Simulation summary

formula & system & theory & remark & result \\
\hline
amorphous HfO2 with 6.7 OH/nm² & reaction [C6H5N]H* + Hf(NEtMe)4 → [C6H5N]Hf(NEtMe)3* + HNEtMe (Hf(NEtMe)4 = tetrakis(ethylmethylamido)hafnium) at a full inhibitor layer of aniline (bound by aniline + OH* → C6H6N* + H2O; 4.2 per nm²), less one molecule per cell,, supercell area 1.19 nm², p_gas = 10 Pa & transition-state theory on rev-vdW-DF2//r2SCAN+rVV10 & not checked against measurements; crowded by its periodic images; one patch of a glass that a learned potential made; with estimated vibrations & Arrhenius activation energy referenced to the adsorbed state at 250 °C 1.00 eV; log10 of the rate constant from the adsorbed state in s⁻¹ at 250 °C 3.3 \\
amorphous SiO2 with 4.1 OH/nm² & reaction O-H* + HfCp(NMe2)3 → O-Hf(C5H5)(NMe2)2* + HNMe2 (HfCp(NMe2)3 = (cyclopentadienyl)tris(dimethylamido)hafnium) at a full inhibitor layer of (dimethylamino)trimethylsilane (bound by SiMe3(NMe2) + H* → SiC3H9* + C2H7N; 2.8 per nm²), supercell area 1.45 nm², p_gas = 10 Pa & transition-state theory on r2SCAN+rVV10 & not checked against measurements; from a constrained structure, not a true saddle; one patch of a glass that a learned potential made; the slab has a lower form; with estimated vibrations & Arrhenius activation energy referenced to the adsorbed state at 250 °C 2.24 eV; log10 of the prefactor of the reaction from the adsorbed state in s⁻¹ at 250 °C 10.2; log10 of the rate constant from the adsorbed state in s⁻¹ at 250 °C -11.4; log10 of the reaction probability at 250 °C -25.5 \\
clean Ru(0001) surface & reaction [C4H11O3P]* + Ru(PhEt)(Et-chd) → [C4H11O3P]Ru(PhEt)* + Et-chd (Ru(PhEt)(Et-chd) = (1-ethyl-1,4-cyclohexadiene)(ethylbenzene)ruthenium) at a full inhibitor layer of butylphosphonic acid (bound by BuPO3H2 → PC4H10O3* + ½ H2; 5.7 per nm²), less one molecule per cell,, supercell area 1.57 nm², p_gas = 10 Pa & transition-state theory on optB88-vdW//r2SCAN+rVV10 & not checked against measurements; from a constrained structure, not a true saddle; the reference layer relaxed to a lower form; with estimated vibrations & Arrhenius activation energy referenced to the adsorbed state at 250 °C 4.51 eV; log10 of the rate constant from the adsorbed state in s⁻¹ at 250 °C -28.4; log10 of the reaction probability at 250 °C -38.9 \\
bare Mo(110) & reaction Mo(NtBu)2(NMe2)2 → Mo(NtBu)2(NMe2)* + NMe2* (Mo(NtBu)2(NMe2)2 = bis(tert-butylimido)bis(dimethylamido)molybdenum) at a full inhibitor layer of butanal (bound by butanal → C4H7O* + ½ H2; 5.9 per nm²), less one molecule per cell,, 1.54 nm² cell, gas at 10 Pa & transition-state theory on r2SCAN+rVV10 & not checked against measurements; a structure isn't fully relaxed; from a constrained structure, not a true saddle; with estimated vibrations & Arrhenius activation energy referenced to the adsorbed state at 250 °C 5.18 eV; log10 of the prefactor of the reaction from the adsorbed state in s⁻¹ at 250 °C 8.5; log10 of the rate constant from the adsorbed state in s⁻¹ at 250 °C -41.4; log10 of the reaction probability at 250 °C -55.1 \\